Simulation summary

Within SCAN+rVV10, ScSbS2F2 (No. 31) is found to have an electron band mass of 1.23 m₀. Within AM05+SOC, MgSrCu2 (No. 194) is found to have a DOS near EF (about ±0.2 eV) of 0.473 states/eV per atom. Within r2SCAN+SOC, BaAg2As2 (No. 139) (on the lattice of BaAg2Si2) is found to have a DOS near EF (about ±0.2 eV) of 0.254 states/eV per atom. RbCa2BO3Br2 (R32) was studied in GGA-PBEsol, where its calculated direct band gap equals 4.057 eV. CrCu2Pd (No. 123) was studied in r2SCAN+rVV10, where its volume per atom equals 13 Å^3/atom. Within PET-OMAD-S (machine-learned potential), stannite Cu2HgGeS4 (I-42m) (+0.5% biaxial strain in the (110) plane) is found to have a strain energy per atom of 0.380 meV/atom and a half-trace of the in-plane stress tensor (compression negative) of 0.623 GPa. InSnSb (P63mc) (-2.4% uniaxial strain along [0001]) was studied in r²SCAN, where its calculated bandgap energy equals 0.0 eV. Within SevenNet-l3i5 (machine-learned potential), In4BPSb4 (R3m) is found to have an elastic tensor component C44 of 12.98 GPa, a VRH Poisson's ratio of 0.422 and an empirically estimated Vickers hardness of 0.921 GPa.